formula, symmetry, functional, remark, electron effective mass [m_e]
Pb₂ZrTiO₆ (lead zirconate titanate 50/50), No. 25, DFT-PBEsol, doubtful, 1.00
B1 lithium chloride, -, DFT-PBE, -, 0.47